{"compound": "Mg11YCu", "space_group": "C2/m", "system": "substitutional lithium impurity at the magnesium site (Li_{Mg}) (next to 1 Cu, 9 Mg and 2 Y), with 4.55% lithium", "method": "r²SCAN+D3(BJ)-ATM", "density of states within about 0.4 eV of the Fermi energy [states/eV per atom]": 0.418}
{"compound": "Sn3Ge11", "space_group": "R3m", "system": "neutral vacant germanium site (Va_{Ge}) (site 7 of 11), 42-atom supercell", "method": "BEEF-vdW", "density of states within about 0.4 eV of the Fermi energy [states/eV per atom]": 0.189}
{"compound": "ScRhGa5", "space_group": "P4/mmm", "system": "neutral Rh vacancy, 28-atom cell", "method": "PBEsol", "density of states within about 0.4 eV of the Fermi energy [states/eV per atom]": 0.345}
{"compound": "Ba2VS4", "space_group": "I4/mmm", "system": "substitutional niobium impurity at the vanadium site (Nb_{V}), 1 out of 5", "method": "r2SCAN", "remark": "doubtful: the average over energy may be far from the value at the Fermi level itself, and can even change the other way", "density of states within about 0.4 eV of the Fermi energy [states/eV per atom]": 0.277, "spin polarisation near the Fermi level [%]": 80.73}
{"compound": "NiZn5", "space_group": "Amm2", "method": "mBEEF", "density of states within about 0.4 eV of the Fermi energy [states/eV per atom]": 0.301}
{"compound": "V5Mo3", "space_group": "P4/mmm", "system": "Nb substituting for Mo (site 2 of 2), 1 in 12", "method": "HSE06", "density of states within about 0.4 eV of the Fermi energy [states/eV per atom]": 0.930}
{"compound": "V8Co", "space_group": "I4/mmm", "system": "neutral vacant vanadium site (Va_{V}) (next to 1 Co and 13 V), 27-atom supercell", "method": "HSE06", "density of states within about 0.4 eV of the Fermi energy [states/eV per atom]": 0.800}
{"compound": "Y2CuTe", "space_group": "P2_1/m", "system": "substitutional lithium impurity at the copper site (Li_{Cu}), 1 out of 8", "method": "PBEsol", "density of states within about 0.4 eV of the Fermi energy [states/eV per atom]": 0.736}